Computed values

compound; case; theory; remark; result
initially bare GaAs(110), after adsorbing 8.9 O per nm²; reaction H2O(g) → O(surface) + H2(g), 1.35 nm² cell; rev-vdW-DF2//r2SCAN+rVV10; "r2SCAN+rVV10 missed its lab check on metals; a rebuilt layer, which a real surface needn't reach"; cumulative average reaction energy up to this coverage, starting from zero -0.06 eV
N adatom on Mo(110) precovered with 2.9 (CH3)3CN per nm²; periodic surface cell of 1.75 square nanometres; r2SCAN+rVV10//rev-vdW-DF2; the same calculation in rev-vdW-DF2 missed its lab check on clean surfaces; reaction energy of formation from gaseous NH3 and gaseous H2 -1.05 eV
amorphous Nb2O5; reaction Nb-O + H2S → Nb-SH + H-O of one molecule with one Nb-O bond, at one 1.83 Å bond picked for a low product, with the attacked Nb bonded to 5 O, and the leaving O to 2 Nb at an angle of 109° to the bond; r2SCAN+rVV10; "not checked against measurements; a learned potential made the glass; the search is unsure in glasses with a metal"; relative energy ΔE of the reactant complex (free gas + empty glass = 0) -0.25 eV
rhombohedral MoS2; iodine incorporated on the sulfur sublattice, Wyckoff 3a site, 3-fold coordinated by Mo, mean neighbour distance 2.40 Å; DD-RSH-CAM; this method missed its lab check; "(+1/0) charge transition level above the VBM 0.91 eV; (+1/0) charge transition level below the CBM 0.42 eV; (0/-1) charge transition level above the VBM 1.19 eV; (0/-1) charge transition level below the CBM 0.13 eV"
heavily sulfur-doped SnO2 (P42/mnm) with 1.04% oxygen-site substitution (5.7×10²⁰ cm⁻³); neutral dopants in periodic images, cell of undoped host at r2SCAN, Cs, no SOC; TASK on r2SCAN geometries; "not checked against measurements; another form is close in energy, and other methods may prefer it"; "valence-band shift ΔEv relative to the undoped crystal, aligned at the host cores -0.049 eV; remaining spectral weight at the top of the valence band 86 %; S character at the top of the valence band 2.5 %; energy shift of the bottom of the conduction band on doping, with the cores of the host atoms lined up 0.049 eV; fraction of spectral weight preserved at the conduction band edge 99 %; CBM weight on S 0.7 %"
H_i close to the Ge(001)–HfO2 boundary; 5.3 Å from interface 2 into the Ge, lower (001) Ge face in contact with HfO2, 2×Ge bonds for Q = +1, 1×Ge bonds for Q = -1; HSE06; "one site in one model; a metastable level; its depth differs with its charge; this method missed its lab check; includes rebonding"; "vertical charge transition level above the Ge VBM (charge +1 → 0) 0.76 eV; relaxation energy after the vertical transition from charge +1 to 0 0.12 eV; vertical charge transition level above the Ge VBM (charge 0 → +1) 0.38 eV; relaxation energy after the vertical transition from charge 0 to +1 0.26 eV; mass-weighted distortion ΔQ (+1/0) 20.3 amu^½ Å"
antipolar o-ZrO2 (Pbca) with Ti substituted at 12.5% of the cation sites; Zr28Ti4O64 SQS supercell, one configuration, matched to the polar phase's (001) plane at +2% biaxial strain, own lowest-energy orientation; HSE06 on r2SCAN+rVV10 geometries; not checked against measurements; energy relative to the polar orthorhombic Pca2_1 film 31.4 meV per formula unit
CH3CH(CH3)NC(CH2)NCH(CH2)CH2* dissociation to CH3C(CH3)NC(CH2)NCH(CH2)CH2* and H* on NiSi(010) with mixed Ni/Si termination (indexed with b < a < c); -; rev-vdW-DF2; -; "C–H distance in the transition state, breaking bond 2.38 Å; magnitude of the imaginary frequency at the transition state in the rigid-slab approximation 98 cm^-1; Bader charge on the adsorbate in the transition state (net) -2.02 e; ZPE correction to the forward barrier -0.17 eV"
nonpolar layered hexagonal AlN in which the layers are held flat, calcium substitutes for 12.5% of the cations and 4.17% of the nitrogen sites are left empty to compensate; 0 GPa, Al42Ca6N46 quasirandom supercell, single configuration; HSE06 on r2SCAN+rVV10 geometries; not checked against measurements; "valence band offset relative to the wurtzite phase (anion-aligned) 0.66 eV; CBM offset from the wurtzite phase with alignment at the anions 0.26 eV"
substrate-free ZrO2 film 6 cation layers thick, cut parallel to the (010) plane of the monoclinic P21/c crystal; 2 H2O adsorbed on each surface per 27 Å² cell; HSE06 on r2SCAN+rVV10 geometries; "not checked against measurements; sensitive to the arrangement of H; the k-mesh can miss a band edge"; "energy from the valence band maximum to the vacuum level (average of both surfaces) 6.87 eV; mean of the top- and bottom-surface EAs 1.52 eV"
a-Hf0.5Zr0.5O2/a-SiO2 stack; "O atom (bonded to 1 Si at 1.64 Å and 2 Hf at 2.15 to 2.27 Å; 2.6 Å from the defect's centre; 0.2 Å into the amorphous SiO2 from the interface) at interstitial H (charge -1; 0.5 Å into the amorphous SiO2 from the interface) in a stack"; PBEsol ΔSCF on HSE06 geometries; "atoms' shifts narrowly missed their lab check; one small model of the interface; includes a wider rearrangement of the stack"; "O 1s CLS vs. the same atom with the defect absent 0.60 eV; O 1s core-level shift in the initial-state approximation, with respect to the same atom in the absence of the defect 0.65 eV; final-state term of ΔEB(O 1s) relative to the same atom in the defect-free model -0.05 eV"
S-adsorbed Ag(111) (θ = 13.9 S/nm², initially adsorbate-free surface); removal of one surface atom as Ag(g), in-plane supercell area: 0.86 nm2; rev-vdW-DF2//r2SCAN+rVV10; "not checked against measurements; a rebuilt layer, which a real surface needn't reach; an upper bound"; removal energy of the most easily removed site found, with surface species providing any ligands 2.72 eV